compound & space group & method & top of the phonon spectrum at Γ with the LO–TO correction applied [cm-1] \\
\hline
Gd3YO6 & R-3 & r2SCAN, with HSE06's ε∞ & 614 \\